We ran RPBE on S diffusion along the Σ5(310)[001] symmetric tilt GB in bcc Mo (remark: the same calculation in r2SCAN missed its lab check) and found that its sulfur interstitial or interstitialcy migration barrier in the [001] direction is 1.17 eV and its sulfur interstitial or interstitialcy migration barrier in the [1-30] direction is 1.17 eV.